{"compound": "Ba2(C2HO4)2(C2O4)·2H2O", "space_group": "P2_1/c", "method": "r2SCAN+rVV10", "energy separation between the two highest valence bands [eV]": 0.00}
{"compound": "Al3RuLa3Si2", "space_group": "P-62m", "method": "r²SCAN", "L* value": 77, "CIELAB a*": -2, "CIELAB b*": -1, "C* value in CIELAB color space": 2}
{"compound": "Ti2Ta4Nb5", "space_group": "P-1", "method": "r²SCAN", "L* value": 75, "CIELAB a*": 5, "CIELAB b*": -1, "C* value in CIELAB color space": 5}
{"compound": "GaRu2Sc8", "space_group": "Imm2", "method": "r²SCAN", "σ_abs/V for a small spherical nanoparticle in water at λ = 400–700 nm [μm²/μm³]": 13, "σ_abs/V for a small spherical nanoparticle in water at λ = 700–1350 nm [μm²/μm³]": 4.8}
{"compound": "Ta2Y2GeSi", "space_group": "P4mm", "method": "r²SCAN", "volume magnetization μ0M [T]": 0.12, "spin polarization P at the Fermi energy [%]": 26}
{"compound": "Zn4Sr2Ge3Si", "space_group": "P-4m2", "method": "r²SCAN", "number of electrons in occupied 3d states per Zn atom": 10, "Zn 3d-band center vs. EF (occupied states) [eV]": -7.81, "number of electrons in occupied 4s states per Ge atom": 1.7, "Ge 4s-band center vs. EF (occupied states) [eV]": -8.72, "number of electrons in occupied 4p states per Ge atom": 3.9, "Ge 4p-band center vs. EF (occupied states) [eV]": -2.88}
{"compound": "Co6HfSc5", "space_group": "Cmmm", "method": "r²SCAN", "number of electrons in occupied 3d states per Sc atom": 2.0, "Sc 3d-band center vs. EF (occupied states) [eV]": -1.73, "number of electrons in occupied 5d states per Hf atom": 3.2, "Hf 5d-band center vs. EF (occupied states) [eV]": -2.20, "number of electrons in occupied 3d states per Co atom": 7.9, "Co 3d-band center vs. EF (occupied states) [eV]": -1.69}
{"compound": "Pd2Rh4Hf2B", "space_group": "I4/mmm", "method": "r²SCAN", "ħω_p [eV]": 3.10, "RMS Fermi velocity [×10⁵ m/s]": 3.06, "product of electrical resistivity ρ and carrier mean free path λ [×10⁻¹⁶ Ω m²]": 18.9, "plasma frequency along the direction where it is lowest [eV]": 2.86, "ħω_p (max) [eV]": 3.21, "ρ × λ (best axis) [×10⁻¹⁶ Ω m²]": 16.9}
{"compound": "NpHgS2", "space_group": "P-3m1", "method": "r2SCAN+rVV10", "density of states effective mass for electrons [m₀]": 5.8, "CB effective density of states at 300 K [per cm³]": 3.5e+20, "E(next same-spin CB) − E(lowest CB) [eV]": 0.00, "separation between the spin-up and spin-down conduction band minima [eV]": 0.87, "valence-band hole effective mass [m₀]": 0.57, "hole DOS effective mass [m₀]": 1.5}
{"compound": "Pb4RaS5", "space_group": "Immm", "method": "r2SCAN+rVV10", "volume [Å³ per atom]": 28}
{"compound": "Fe9Ta2Y", "space_group": "R-3m", "method": "r²SCAN", "volume magnetization μ0M [T]": 1.28, "spin polarization P at the Fermi energy [%]": 8}
{"compound": "ReAcK2O6", "space_group": "Fm-3m", "method": "r²SCAN", "volume [Å³ per atom]": 16}
{"compound": "Sn5In4Mg", "space_group": "P4/mmm", "system": "119Sn Mössbauer spectrum", "method": "r²SCAN", "mean IS (vs. CaSnO3 or SnO2) [mm/s]": 2.75}
{"compound": "Mo3TiN4", "space_group": "Pm-3m", "method": "r²SCAN", "R(450 nm) [%]": 69, "R(550 nm) [%]": 75, "R(633 nm) [%]": 78, "R(650 nm) [%]": 78}
{"compound": "CuLaSeS", "space_group": "P2_1/c", "method": "r²SCAN", "modulus of elasticity in shear [GPa]": 34.7, "modulus of elasticity [GPa]": 88.9, "negative ratio of transverse to axial strain": 0.28, "theoretical density [g/cm3]": 5.98, "bulk modulus B [GPa]": 66.0, "universal anisotropy": 0.69}
{"compound": "InNa3Cl6", "space_group": "P-31c", "method": "r2SCAN+rVV10", "effective mass of electrons in the (001) plane [m₀]": 0.90, "electron effective mass along c [m₀]": 0.70}
{"compound": "NpCdSr2O6", "space_group": "P2_1/c", "method": "r2SCAN+U", "E_form [eV/atom]": -2.9}
{"compound": "Ga2Zn5", "space_group": "Ibam", "method": "r²SCAN", "interband contribution to ε2 at 0.5 eV": 159, "interband contribution to ε2 at 0.75 eV": 126, "interband contribution to ε2 at 1 eV": 89, "interband contribution to ε2 at 1.25 eV": 69, "interband contribution to ε2 at 1.5 eV": 50, "interband contribution to ε2 at 2 eV": 26}
{"compound": "Ti2ScSe4", "space_group": "C2/m", "method": "r²SCAN", "number of electrons in occupied 3d states per Sc atom": 1.7, "number of electrons in occupied 3d states per Ti atom": 2.8, "Ti 3d-band center vs. EF (occupied states) [eV]": -2.47, "number of electrons in occupied 4p states per Se atom": 4.7, "Se 4p-band center vs. EF (occupied states) [eV]": -4.02}
{"compound": "Sr5V3O12F", "space_group": "P63/m", "method": "r2SCAN shifted to the HSE06 gap", "threshold energy for direct absorption of 1 per micrometer [eV]": 5.69, "calculated absorption threshold measured from the band-gap energy [eV]": 0.02, "threshold energy for direct absorption of 10 per micrometer [eV]": 5.77, "coefficient of direct absorption for 589 nm light [per μm]": 0.00, "limiting efficiency of a 0.5-micrometre-thick solar cell based on the direct absorption spectrum [%]": 0.0}
{"compound": "Ca6Sr5Ba", "space_group": "Immm", "method": "r²SCAN", "volume magnetization μ0M [T]": 0.029, "spin polarization P at the Fermi energy [%]": -19}
{"compound": "Y4Te7", "space_group": "P-42m", "method": "r2SCAN+rVV10", "bulk modulus B [GPa]": 61}
{"compound": "Ga2Te2S", "space_group": "Cc", "method": "r2SCAN+rVV10 shifted to the HSE06 gap", "n(589 nm) at 29° from the a axis": 3.03, "n(589 nm) at 60° from c": 3.28, "index of refraction along b at a wavelength of 589 nm": 3.47}
{"compound": "Au2SiTe3", "space_group": "Cc", "method": "r2SCAN+rVV10", "B/G ratio": 1.89, "P-wave velocity VP [km/s]": 2.57, "transverse wave speed cT [km/s]": 1.43, "average elastic wave velocity vm [km/s]": 1.59, "Debye temp. [K]": 157, "theoretical minimum κL [W/mK]": 0.33}